DFT results

According to mBEEF, the calcium niobium oxide CaNb3O6 [Immm] has an electronic density of states near the Fermi level (within about 0.4 eV) of 0.311 states/eV per atom.

At the r2SCAN level, a neutral boron interstitial defect in NbFe2Pd9 intermetallic [P4/mmm] (48-atom cell) (remark: not the ground state) shows an electronic density of states near the Fermi level (within about 0.4 eV) of 0.591 states/eV per atom, a spin polarization P close to the Fermi level of -44.15 %, a net magnetic moment of the simulation cell (spin only) of 35.16 μ_B and a maximum spin magnetic moment on a single atom of 3.567 μ_B.

According to HSE06, hafnium incorporated on the palladium sublattice in FeSi-type PdAl (1 in 16) has an electronic density of states near the Fermi level (within about 0.4 eV) of 0.184 states/eV per atom.

According to HSE12s, molybdenum incorporated on the ruthenium sublattice in CsCl-type RuAl (1 in 16) has an electronic density of states near the Fermi level (within about 0.4 eV) of 0.383 states/eV per atom.

At the r2SCAN-L level, niobium incorporated on the molybdenum sublattice in WMo2Cr intermetallic [P4/mmm] (1 in 16) shows an electronic density of states near the Fermi level (within about 0.4 eV) of 0.659 states/eV per atom.

According to optB88-vdW, tungsten incorporated on the chromium sublattice (6-fold site) in η-carbide Nb3Cr3C (1 in 12) (remark: doubtful: the average over energy may be far from the value at the Fermi level itself, and can even change the other way) has an electronic density of states near the Fermi level (within about 0.4 eV) of 0.860 states/eV per atom.

According to r2SCAN, Sc4IrAg3 intermetallic [R-3m] has an electronic density of states near the Fermi level (within about 0.4 eV) of 0.684 states/eV per atom.

At the HSE06 level, a neutral C interstitial in Zr2TiN [Immm] (36-atom cell) shows an electronic density of states near the Fermi level (within about 0.4 eV) of 0.418 states/eV per atom.

According to HSE12s, a neutral ruthenium vacancy (11-fold site) in yttrium ruthenium phosphide YRu6P4 [P-6m2] (33-atom cell) has an electronic density of states near the Fermi level (within about 0.4 eV) of 0.346 states/eV per atom.

At the HSE06 level, carbon incorporated on the nitrogen sublattice (next to 6 Ti) in scandium titanium tin nitride ScTiSnN [P-3m1] (1 in 8) shows an electronic density of states near the Fermi level (within about 0.4 eV) of 0.374 states/eV per atom.

According to HSE06, Ca4La4Ag16Si15Ge [I4mm] has an electronic density of states near the Fermi level (within about 0.4 eV) of 0.227 states/eV per atom.

At the r2SCAN+SOC level, the palladium arsenide Pd3As [P1] shows an electronic density of states near the Fermi level (within about 0.4 eV) of 0.412 states/eV per atom.